Calculated properties

Compound  Space group  System  Method  Mean Bader charge per atom for 4 As atoms lying 2.2 Å from the defect center [e]  Mean Bader charge per atom for 11 Ga atoms lying 3.9 Å from the defect center [e]
zinc-blende GaAs  F-43m  B on Ga's site, charge 0  r²SCAN  -0.54  0.66